First-principles data

With DD-PBE0 on HSE06 geometries, we obtain for an aluminum-on-zinc substitution complexed with the oxygen self-interstitial in indium gallium zinc oxide (InGaZnO₄) in P2/m (Ga and Zn ordered in rows, charge 0, spin 1/2, about C1 symmetry, nucleus: Ga with 4 O at 1.82 to 1.91 Å, 3.43 Å from the atom with the most spin) (remark: this charge is never the stable one) a quadrupole coupling eQVzz/h of ⁶⁹Ga of -31.9 MHz and a net spin on the atom (in its Voronoi cell) of -0.001 electrons.

With HSE06 hybrid DFT, we obtain for a germanium-on-gallium substitution complexed with a vacancy on the gallium sublattice in alpha-gallium mononitride (charge +1, spin 3/2, about C1 symmetry, nucleus: Ga with 4 N at 1.92 to 1.97 Å, 4.77 Å from the atom with the most spin) (remark: the ground state is unsure) a quadrupole coupling eQVzz/h of ⁶⁹Ga of -13.3 MHz, a field-gradient asymmetry η of 0.34, a net spin on the atom (in its Voronoi cell) of -0.006 electrons, a net s spin on the atom (in its PAW sphere) of -0.006 electrons, a net p spin on the atom (in its PAW sphere) of -0.011 electrons and a net d spin on the atom (in its PAW sphere) of 0.009 electrons.